Se1 Te1 Zr1 (P-3m1) by rVV10 → lowest zone-centre optic mode frequency (negative when imaginary) 23.88 1/cm
ordered AlP0.8Sb0.2 (R3m) by HISS → lowest zone-centre optic mode frequency (negative when imaginary) 56.35 1/cm